DFT results

A neutral Ga-on-Mn antisite in TaMn4Ga (space group F-43m) (24-atom cell) was studied in r2SCAN (remark: doubtful), where its mean outward displacement of first-shell atoms from the defect site equals 0.041 Å and its largest displacement of a host atom equals 0.056 Å.

Within GAM, Ge<sub>Si</sub> in AlLa<sub>2</sub>Si (space group No. 26) (1 in 8) is found to have an electronic DOS in a window of about ±0.4 eV centered on the Fermi energy of 1.062 states/eV per atom.

a (001)-oriented TaVO<sub>4</sub> surface (space group No. 14) (10.0 Å film) was studied in r2SCAN, where its largest atomic spin magnetic moment equals 1.661 μB.

Na<sub>4</sub>H<sub>4</sub>Cl<sub>5</sub>F<sub>3</sub> (space group No. 8) was studied in PET-MAD-S 1.6+D3(BJ) (machine-learned potential), where its enthalpy of formation equals -1.75 eV atom⁻¹.

Within PBEsol, Ni substituting for Fe in NbFeB4 (space group P6/mmm) (1 in 4) is found to have an a-axis length of 3.088 Å, a unit cell dimension c of 5.829 Å, a ⟨d<sub>NN</sub>⟩ (dopant site, 12-fold coordination) of 2.215 Å and an atomic volume change ΔΩ/Ω<sub>0</sub> of 0.594 %.

Within SevenNet-0 (machine-learned potential), Pt<sub>B</sub><sup>×</sup> in Pt<sub>3</sub>CaB (space group No. 187) (30-atom cell, from the pure elements) is found to have a defect formation enthalpy ΔH<sub>f</sub> of 1.65 eV.

A neutral In-on-Y antisite (next to 6 In, 3 Pd and 5 Rh) in Y2Rh3PdIn2 (space group P3m1) (32-atom cell, from the pure elements) was studied in PET-OMat-S (machine-learned potential), where its defect formation enthalpy ΔH<sub>f</sub> equals 1.50 eV.

Within LDA, V<sub>Se</sub><sup>×</sup> (site 3 of 3) in ordered Hf<sub>0.5</sub>Zr<sub>0.5</sub>S<sub>1.25</sub>Se<sub>0.75</sub> (space group No. 6) (24-atom cell, from the pure elements) (remark: doubtful: it includes the strain energy of another functional's geometry) is found to have a defect formation enthalpy ΔH<sub>f</sub> of 3.70 eV.

a (100)-oriented NbYSi surface (space group No. 129) (5.9 Å film) was studied in LDA, where its workfunction equals 3.32 eV.

The (010) surface of GaAlNSb (space group Cc) (7.5 Å film) was studied in LDA, where its conduction band minimum below the vacuum level equals 4.14 eV.

Sc<sub>Ge</sub> (7-fold site) in Pt<sub>3</sub>Ge<sub>2</sub> (space group No. 63) (1 in 12) was studied in r2SCAN, where its substitution energy E<sub>sub</sub> equals -1.25 eV.

a (10-10)-oriented Cu<sub>6</sub>La<sub>2</sub>P<sub>3</sub> surface (space group No. 189) (12.4 Å film) was studied in r2SCAN+SOC, where its calculated VBM–CBM gap equals 0.00 eV.

Within HISS, a film with its surfaces parallel to the (100) planes of CdPb<sub>4</sub>Te<sub>5</sub> (about 8 Å thick ({322} on the underlying cubic axes)) is found to have a calculated VBM–CBM gap of 0.92 eV.

HgCu<sub>2</sub>GeS<sub>3</sub>Te (space group No. 8) was studied in r2SCAN+SOC, where its calculated VBM–CBM gap equals 0.21 eV.

Ir<sub>W</sub><sup>×</sup> in PdIr<sub>9</sub>W<sub>2</sub> (space group No. 123) (48-atom cell) was studied in r2SCAN+SOC, where its electronic DOS in a window of about ±0.4 eV centered on the Fermi energy equals 0.693 states/eV per atom.

Within rev-vdW-DF2, V<sub>3</sub>C<sub>2</sub> (space group No. 167) is found to have an electronic DOS in a window of about ±0.2 eV centered on the Fermi energy of 0.681 states/eV per atom.

V<sub>Au</sub><sup>×</sup> in Ga<sub>2</sub>AuRh<sub>4</sub>Fe (space group No. 123) (32-atom cell, from the pure elements) was studied in HSE06 (remark: doubtful: it includes the strain energy of another functional's geometry), where its defect formation enthalpy ΔH<sub>f</sub> equals 1.10 eV.

Within PBEsol, Co<sub>3</sub>FeB<sub>4</sub> (space group No. 8) is found to have a total magnetic moment per atom of 0.07 μB/atom.

Within r2SCANh+SOC, Cd2Hg2S3Se (space group Pm) is found to have a calculated maximum bandgap in the neighbourhood of the Fermi energy of 0.898 eV and a calculated highest occupied to lowest unoccupied eigenvalue gap of 0.898 eV.

V<sub>Ca</sub><sup>×</sup> in ZnCaBaSe<sub>3</sub> (space group No. 63) (36-atom cell, from the pure elements) was studied in SevenNet-l3i5+D3(BJ) (machine-learned potential), where its defect formation enthalpy ΔH<sub>f</sub> equals 5.48 eV.

Ni<sub>Fe</sub> (8-fold site) in Fe<sub>5</sub>Ge<sub>3</sub> (space group No. 193) (1 in 20) was studied in HSE06, where its electronic DOS in a window of about ±0.4 eV centered on the Fermi energy equals 0.343 states/eV per atom, its degree of spin polarisation around E<sub>F</sub> equals -23.41 %, its total spin moment per cell equals 54.24 μB and its largest atomic spin magnetic moment equals 3.170 μB.

ordered Na<sub>0.5</sub>Li<sub>0.5</sub>S (space group No. 119) was studied in PBEsol, where its excess enthalpy over a mechanical mixture of I4/mmm LiS and I4/mmm NaS equals 55.32 meV per atom.

SeS<sub>7</sub> (space group No. 1) was studied in r2SCAN+D3(BJ), where its volume equals 25.1 Å3/atom.

Within HSE06, H<sub>i</sub><sup>×</sup> in PdCaSeO<sub>6</sub> (space group No. 149) (27-atom cell, from the pure elements) is found to have a defect formation enthalpy ΔH<sub>f</sub> of -0.39 eV.